Calculated properties

| crystal | case | method | remark | result |
|---|---|---|---|---|
| β-Si3N4(0001) (F: 6.0 nm⁻², NH: 6.0 nm⁻²) | etch step (*N)2SiF2 + H(g) → (*N)SiF2• + *NH (H• breaking the Si-N back bond, from the N side; once the site has reacted with 1 HF; the site also has a dative bond to *NH2), 1.50 nm² surface cell | r2SCAN+rVV10 | - | zero-point correction to the adsorption energy before reaction 0.02 eV; zero-point correction to the reaction energy (from the separated reactants to the product) 0.28 eV |
| surface-fluorinated bixbyite In2O3(111) (F coverage: 3.4 atoms/nm²) | ligand transfer F* + AlCl(CH3)2 → Cl* + AlF(CH3)2, which hands Cl to a top In atom (originally bonded to 3 O and 3 F), 1.78 nm² surface cell | r2SCAN+rVV10 | the reagent may bind far more strongly at the surface's O | zero-point correction to the adsorption energy before reaction 0.02 eV |
| zinc-blende ZnS(110) surface at a H2S coverage of one per top Zn, with one third of the H2S present as SH + H | reaction S-H* + Ti(NMe2)4 → S-Ti(NMe2)3* + HNMe2 (first ligand exchange), 1.22 nm² surface cell | r2SCAN+rVV10 | the reference surface relaxed to a lower form | zero-point correction to the adsorption energy before reaction -0.01 eV; zero-point correction to the reaction energy (from the separated reactants to the separated products) 0.12 eV |
| α-cristobalite SiO2(101) with a single-silanol density of 4.9 nm⁻² | reaction O-BCl2* + N2H4 → O-BCl(NHNH2)* + HCl (co-reactant's ligand exchange; following O-H* + BCl3 → O-BCl2* + HCl; the grafted B is bonded to one O of the surface), 1.63 nm² supercell | r2SCAN+rVV10 | - | zero-point correction to the adsorption energy before reaction 0.14 eV; zero-point correction to the reaction energy (from the separated reactants to the separated products) -0.07 eV |